At the r²SCAN+rVV10 level, C16H16O3 (space group No. 2) shows a mean C Bader volume of 9.9 Å^3, a mean H Bader volume of 6.4 Å^3 and a mean O Bader volume of 13.4 Å^3.